Compound, Case, Method, d(N–N) at the defect [Å]
monoclinic Ga2O3, "pair made of a N substitutional on O and a N substitutional on O (N_O–N_O), charge 0, at a 3-fold site of O, C2h symmetry", PBEsol at r2SCAN's lattice, 1.520